{"formula": "a-HfO2/a-InGaZnO4 stack", "case": "O atom (bonded to 1 Ga at 1.84 Å and 2 In at 2.12 to 2.17 Å; 5.5 Å from the defect's centre; 3.4 Å into the amorphous InGaZnO4 from the other interface) at an O vacancy (charge 0; 6.5 Å into the amorphous InGaZnO4 from the interface) in a stack", "xc": "r2SCAN ΔSCF on HSE06 geometries", "remark": "atoms' shifts narrowly missed their lab check; one small model of the interface", "O 1s core-level shift relative to the same atom in the defect-free structure [eV]": -0.08}
{"formula": "amorphous InGaZnO4 of low density (4.75 g/cm³)", "case": "O atom (of a hydroxyl; neighbours Ga at 2.05 Å (which has 5 O), Zn at 2.15 Å (4 O), In at 2.33 Å (5 O); H at 0.972 Å; 0.97 Å from the defect) at interstitial H (charge +1; as a hydroxyl; nearest metals Ga at 2.4 Å, Zn at 2.6 Å, In at 2.7 Å, Ga at 3.2 Å and Zn at 3.3 Å)", "xc": "r2SCAN ΔSCF", "remark": "a learned potential made the glass; includes a lasting rearrangement of the glass; without the cell's charged background, about 0.2 eV higher per unit of positive charge", "O 1s chemical shift in binding energy, referenced to the average of all O sites in the defect-free film [eV]": 1.50}
{"formula": "adsorbate-free Al(111)", "case": "O atom (in C6MoO5; bonded to C; one of 5 alike) of reacted Mo(CO)6 (split into C6MoO5 (on Al) and O (on Al)), θ = 0.91 nm⁻²", "xc": "RPBE ΔSCF on r2SCAN+rVV10 geometries", "remark": "not checked against measurements; other products may be lower", "O 1s XPS chemical shift (work function of the adsorbate-free surface added) from O bound to C in gas-phase molybdenum hexacarbonyl [eV]": -2.90}
{"formula": "a-Al2O3/a-InGaZnO4 stack", "case": "O atom (bonded to 3 Al at 1.79 to 1.94 Å; 2.8 Å from the defect's centre; 4.5 Å into the amorphous Al2O3 from the interface) at an O vacancy with added N (charge -1; 2.6 Å into the amorphous Al2O3 from the interface) in a stack", "xc": "HSE06 ΔSCF", "remark": "atoms' shifts narrowly missed their lab check; one small model of the interface; includes a wider rearrangement of the stack", "O 1s core-level shift relative to the same atom in the defect-free structure [eV]": 0.05}
{"formula": "amorphous InGaZnO_x (In/Ga/Zn molar ratio 4/2/3)", "case": "O atom (neighbours Ga at 1.79 Å (which has 4 O), Zn at 1.90 Å (4 O), Zn at 1.90 Å (4 O); 3.62 Å from the defect) at an O vacancy holding one H (charge -1; as H on metal; the missing O was bonded to 1 In, 1 Ga and 1 Zn; nearest metals Ga at 1.8 Å, Zn at 2.5 Å, In at 2.6 Å, Zn at 3.0 Å and In at 3.5 Å)", "xc": "r2SCAN ΔSCF", "remark": "not checked against measurements; a learned potential made the glass; it may ionize in a larger cell; metals trap two of the electrons, and in HSE06 such forms are almost never as stable as charge +1; without the cell's charged background, about 0.2 eV higher per unit of positive charge", "O 1s chemical shift in binding energy, referenced to the average of all O sites in the defect-free film [eV]": -0.45}
{"formula": "HfO2/SiO2 on Si(110)", "case": "O atom (bonded to 3 Hf at 2.01 to 2.04 Å; 2.2 Å from the defect's centre; 1.3 Å into the amorphous HfO2 from the SiO2/HfO2 interface nearest the channel's upper face) at an O vacancy (charge 0; 0.6 Å into the amorphous SiO2 from the SiO2/HfO2 interface nearest the channel's upper face) in a stack", "xc": "PBEsol ΔSCF on HSE06 geometries", "remark": "atoms' shifts narrowly missed their lab check; one small model of the interface", "O 1s core-level shift relative to the same atom in the defect-free structure [eV]": 0.23, "contribution of initial-state effects to the oxygen 1s XPS shift compared with the same atom without the defect [eV]": 0.30, "final-state term of ΔEB(O 1s) relative to the same atom in the defect-free model [eV]": -0.07}
{"formula": "hydroxylated (-111) facet of m-HfO2 bearing 2.3 terminal and 2.3 bridging OH groups plus 2.3 adsorbed H2O per nm²", "case": "O atom (bonded to Mo, and to Hf of the surface) of intact adsorbed MoO2Cl2, θ = 0.76 nm⁻²", "xc": "r2SCAN ΔSCF on r2SCAN+rVV10 geometries", "remark": "not checked against measurements; a bond of the surface opens", "O 1s binding energy shift relative to O bonded to Mo in gas-phase MoO2Cl2 [eV]": -2.66, "initial-state contribution to the oxygen 1s chemical shift from oxygen bonded to molybdenum in MoO2Cl2 vapour [eV]": -1.13, "final-state relaxation contribution to the O 1s chemical shift from oxygen bonded to molybdenum in the free MoO2Cl2 molecule [eV]": -1.53}
{"formula": "a-Al2O3/a-InGa3Zn2O8 stack", "case": "O atom (bonded to 3 Al at 1.74 to 1.99 Å; 2.5 Å from the defect's centre; 5.3 Å into the amorphous Al2O3 from the interface) at an O vacancy (charge +2; 5.2 Å into the amorphous Al2O3 from the interface) in a stack", "xc": "r2SCAN ΔSCF on HSE06 geometries", "remark": "atoms' shifts narrowly missed their lab check; one small model of the interface", "O 1s chemical shift from the average binding energy in the bulk-like region of the amorphous Al2O3 in the absence of the defect [eV]": 0.31}